Computed values

Compound & Symmetry & Case & Functional & Remark & Work function [eV] \\
\hline
ZrSnS$_{2}$Se$_{2}$ & #6 & two-dimensional (2D) nanosheet, 1 layer & PBE+D3(BJ) & doubtful & 6.02 \\